Computed values

1. Li7TaO6 (R3): HSE06@PBE calculated widest gap near the Fermi level 6.383 eV, calculated gap between filled and empty levels 6.383 eV
2. Cu3TaSe4 (P-43m): GGA-PBEsol formation energy -0.5 eV/atom